Computed values

LAK on r2SCAN geometries run on amorphous In-Ga-Zn oxide (In:Ga:Zn = 2:1:2), O atom (neighbours Zn at 1.89 Å (which has 3 O), In at 2.05 Å (5 O), In at 2.13 Å (5 O); H at 2.23 Å; 1.83 Å from the defect) at an O vacancy with one H 3.5 Å away (charge -1; as H on metal; the missing O was bonded to 1 In, 1 Ga and 1 Zn; the metals nearest to the vacant site are Zn at 1.7 Å, In at 1.9 Å, In at 2.4 Å, Zn at 3.3 Å and In at 3.4 Å) (remark: such values missed their lab check; a learned potential made the glass; it may ionize in a larger cell; metals trap two of the electrons, and in HSE06 such forms are almost never as stable as charge +1) finished: C_Q(¹⁷O) = 2.81 MHz, EFG asymmetry parameter η = 0.42
r2SCAN with HSE06 band edges run on rhombohedral PZT 50/50 (Pb2ZrTiO6) [#160], Be_{Zr}, under the most favourable growth conditions for the dopant, Δμ_Be = -4.85 eV and Δμ_Zr = -9.04 eV relative to the elemental phases (remark: not checked against measurements) finished: formation energy (charge -2, Fermi level at VBM) = 3.56 eV, defect formation enthalpy with the Fermi energy at midgap = -0.31 eV
HSE06-D3(BJ)//r2SCAN+rVV10 run on 4H-SiC(0001) surface with each topmost Si atom terminated by one H atom, etch step (*C)3Si• + CF4(g) → (*C)3SiF + CF3(g) (the dangling bond taking F from CF4), cell area 0.98 nm² (remark: not checked against measurements; on the hexagonally stacked one of this polytype's two terraces) finished: ΔE_ads prior to reaction (< 0 when bound) = -0.13 eV, energy of the separated products relative to the separated reactants = -1.03 eV, reaction energy before product desorption (relative to isolated reactants) = -1.18 eV, E_des of the gaseous product = 0.15 eV
HSE06 run on defect complex of an oxygen vacancy and an added chlorine atom near the a-La2O3/a-SiO2 heterointerface, 1.8 Å deep in a-La2O3, measured from interface 1 (remark: one site in one model; includes a wider rearrangement of the stack; not checked against measurements) finished: binding energy of Cl relative to a free Cl atom (positive if bound), Fermi level at the CBM of amorphous La2O3 = 5.43 eV
ωB97X-D3(BJ) run on gas-phase oxidative addition Pt(acac)2 + CH4 → PtH(acac)2(CH3), acac: acetylacetonate finished: C–H distance in the product (broken bond) = 2.46 Å, Mayer bond order of the broken C-H bond in the product = 0.03, r_Pt–C (new bond, product geometry) = 2.02 Å, Mayer bond order of the new Pt-C bond in the product = 1.00, r_Pt–H (new bond, product geometry) = 1.53 Å, Mayer bond order of the new Pt-H bond in the product = 0.92
HSE06 at r2SCAN's lattice run on CaF2 [Fm-3m], vacancy of Ca next to interstitial H, charge -1, C2v symmetry, local vibrational mode: the highest of 4, a bend or wag of H across its bonds to F and F finished: harmonic mode frequency ω (72-site supercell, Brillouin zone sampled at one point) = 1443 cm⁻¹
r2SCAN run on amorphous Ga-Zn oxide (Ga:Zn = 5:1), O atom (bonded to 2 Ga and 1 Zn; 2.78 Å from the defect) at an O vacancy (charge 0; the missing O was bonded to 3 Ga; nearest metals Ga at 1.6 Å, Ga at 1.7 Å, Ga at 2.1 Å, Zn at 2.8 Å and Ga at 3.0 Å) (remark: not checked against measurements; a learned potential made the glass; with the core hole its sign may differ) finished: O 1s BE shift (initial state only) vs. mean O BE of the defect-free film = -0.18 eV, ΔE_B(O 1s, initial state) with respect to the same site in the defect-free cell = 0.09 eV
HSE06 run on Ga3AlP4 [P-43m], Nb on Al's site, an ordered alloy (remark: less sure for a partly filled d or f shell) finished: (+/0) thermodynamic transition level above the valence band edge = 0.67 eV, (+/0) thermodynamic transition level below the conduction band edge = 1.62 eV
HSE06-D3(BJ)//r2SCAN+rVV10 with a ωB97M-V cluster correction run on (110) surface of germanium with one H atop every top-layer Ge atom, etch step Br2(g) → Br (held as an anion, near the surface but with no covalent bond to it) + Br (on the site's own Ge and its neighbour Ge), with the surface's Ge-Ge parted (the first reaction of Br2 near the Ge-Ge back bond of (*Ge)(*GeH)2GeBr), 1.36 nm² supercell (remark: r2SCAN+rVV10 missed its lab check on barriers; a lower path may exist; another bond may react more easily) finished: activation barrier relative to the adsorbed state = 1.33 eV, transition state energy with respect to the separated reactants = 1.04 eV, reverse reaction barrier = 0.44 eV, maximum energy climb along the reaction path, from any state to a later one = 1.33 eV
DD-r2SCAN run on zinc selenide (ZnSe), Pb_{Zn}, μ_tot(q = +1) = 1 μB, μ_tot(q = 0) = 0 μB (remark: such barriers missed their lab check, and real ones can be far lower) finished: classical electron-capture energy barrier from the crossing of the configuration-coordinate curves, initial charge +1 = 1.29 eV, Marcus-theory energy barrier to electron capture, initial charge +1 = 1.62 eV, classical activation energy for hole capture at charge 0, from the CC diagram = 0.60 eV, ΔE_b for h⁺ capture (Marcus), initial charge state 0 = 0.41 eV
r2SCAN+rVV10 run on BaF2(111), reaction Ba* + 2 F* + 2 H2(g) → Ba vacancy + BaH2(g) + 2 HF(g) at a top Ba atom (originally bonded to 7 F), 1.48 nm² cell (remark: this method missed its lab check on which materials etch) finished: total reaction energy per atom removed = 10.86 eV
HSE06 on r2SCAN geometries run on amorphous Ga-Zn oxide (Ga:Zn = 1:1), O atom (bonded to 2 Ga and 1 Zn; 2.89 Å from the defect) at an O vacancy (charge 0; the missing O was bonded to 1 Ga and 2 Zn; nearest metals Zn at 1.4 Å, Ga at 1.7 Å, Zn at 1.9 Å, Ga at 3.1 Å and Ga at 3.4 Å) (remark: such values missed their lab check; a learned potential made the glass) finished: C_Q(¹⁷O) = 4.85 MHz
HISS run on O-site C with added F close to the a-SiO2/a-InGaZnO4 interface, 1.7 Å deep in a-InGaZnO4, measured from interface 1 (remark: one site in one model; a metastable level in HSE06; the passivant doesn't stay bonded at the defect; includes a wider rearrangement of the stack; an unsure charge correction; the same calculation in HSE06 missed its lab check) finished: thermodynamic charge-state transition energy (+4/+3) measured from the valence band top of amorphous InGaZnO4 = 1.38 eV
r2SCAN on r2SCAN+rVV10 geometries run on buckled-dimer Si0.5Ge0.5(100)p(2×2) surface without adsorbates, P atom (bonded to 3 H, and to Si of the surface) of intact adsorbed PH3, adsorption density 0.82 nm⁻² (remark: one random arrangement of the alloy) finished: Bader effective charge of phosphorus in the ground state = 1.29 e, QTAIM charge of P in the presence of the core hole, including the hole's charge = 0.02 e, number of electrons gained by the adsorbate on core-hole formation from Bader analysis, which overestimates the charge transfer = 0.49
ωB97M(2) with measured sublimation enthalpies and rev-vdW-DF2's formation energy of the solid run on reaction Ni(EtCp)2(g) + 2 SiH3CH3(g) → NiSi2(s) + 2 cyclo[C(CHCH3)CHCHCHCH](g) + 3 H2(g) + 2 CH4(g) (remark: the same calculation in ωB97M-V missed its lab check) finished: ΔH_rxn(298 K) = 0.68 eV
rev-vdW-DF2 run on bare Ir(111), band of the symmetric C-H stretch of CH2 bonded to C and Ir (one mode per cell) at the reacting site after the step Pt(MeCp)Me3 → C9H15Pt* + H* (Pt(MeCp)Me3 dissociates at a C-H bond of the ring's methyl), 1.0 nm² cell (remark: such values missed their lab check in r2SCAN+rVV10; the product may have lower forms) finished: harmonic wavenumber = 2976 cm⁻¹
r2SCAN run on alpha-quartz silica, S_{O} finished: net atomic charge of S from Bader analysis, defect charge state +2 = -0.18 e
ωB97M-V//r2SCAN+rVV10 run on Hf(NMe2)4 adsorbed on GaAs(100)-(2×2), ending in As-S pairs, intact molecule, surface coverage 0.78 nm^-2 (remark: not checked against measurements; a bond of the surface opens) finished: adsorbate binding energy E_b (more negative = stronger binding) = -1.42 eV
RPBE//rev-vdW-DF2 run on reaction 1/2 [ScBr3]2(g) + 4 SiH4(g) → ScSi(s) + 3 SiH3Br(g) + 7/2 H2(g) (remark: this method missed its lab check, putting depositions too far uphill) finished: ΔE_elec of reaction = 1.54 eV, free energy of reaction, ΔG_r, at 200 °C and a partial pressure of 1 bar for each gas = 0.41 eV, free energy of reaction, ΔG_r, at 300 °C and a partial pressure of 1 bar for each gas = 0.19 eV, free energy of reaction, ΔG_r, at 400 °C and a partial pressure of 1 bar for each gas = -0.03 eV
r2SCAN ΔSCF on r2SCAN+rVV10 geometries run on hydroxylated (001) surface of anatase TiO2 with 4.7 terminal OH groups per nm², O atom (in CH3O; bonded to C, and to Ti of the surface; accepting an H bond from O) of the adsorbed product of the step OH* + MeOH → OMe* + H2O, adsorption density 0.78 nm⁻² (remark: not checked against measurements; the real surface's full reconstruction is left out; the product may have lower forms) finished: shift in oxygen 1s binding energy from that of oxygen bonded to hydrogen and carbon in methanol vapour = -2.13 eV, initial-state part of the O 1s shift (relative to O bonded to H and C in gaseous MeOH) = 1.12 eV, final-state (screening) part of the O 1s shift (relative to O bonded to H and C in gaseous MeOH) = -3.25 eV
HSE06 run on cubic indium oxide, Ru_{In}, charge +1, spin 1, on the In site with 6 O at a mean 2.18 Å, about Ci symmetry, nucleus: O with 1 Ru at 2.05 Å and 3 In at 2.19 to 2.25 Å, 2.05 Å from the atom with the most spin, mean of 2 alike finished: ¹⁷O isotropic hyperfine coupling constant = -0.11 MHz, ¹⁷O anisotropic HFCC A_aniso (A∥ = A_iso + 2A_aniso) = -2.72 MHz, ¹⁷O NQCC = -3.39 MHz, EFG asymmetry parameter η = 0.25, Voronoi spin population of the atom = 0.019 electrons, site-projected net spin of p character (PAW sphere) = 0.005 electrons
harmonic transition-state theory on optB88-vdW//rev-vdW-DF2 run on the reaction Ru(C2H5)Cp(CO)2* → Ru(C2H4)Cp(CO)2* + H* on Ru(0001) precovered with 7.5 NH per nm², 1.59 nm² cell (remark: the same calculation in rev-vdW-DF2 missed its lab check on clean surfaces' barriers; the layer has a lower arrangement that the search missed; may be too fast, as any rise to the separated fragments isn't counted) finished: lg(k_fwd/s⁻¹) at 200 °C = 0.3, lg(k_fwd/s⁻¹) at 300 °C = 2.4, lg(k_fwd/s⁻¹) at 400 °C = 3.8
HSE06 run on aluminum nitride (AlN), Ti_{Al}-O_{N}, charge 0, spin 1, about Cs symmetry, nucleus: Al with 4 N at 1.85 to 1.92 Å, 2.98 Å from the atom with the most spin, mean of 2 alike (remark: the isotropic part lacks core polarization) finished: smallest-magnitude principal value of the ²⁷Al hyperfine tensor = 5.94 MHz, intermediate-magnitude principal value of the ²⁷Al hyperfine tensor = 6.55 MHz, largest-magnitude principal value of the ²⁷Al hyperfine tensor = 7.56 MHz
PBEsol on HSE06 geometries run on monoclinic hafnium oxide [#14], Cu_{i}-Sr_{Hf}, charge +2, spin 1/2, about C1 symmetry, nucleus: Sr with 7 O at 2.28 to 2.53 Å, part of the defect, 2.37 Å from the atom with the most spin finished: C_Q(⁸⁷Sr) = -83.5 MHz, Voronoi spin population of the atom = 0.019 electrons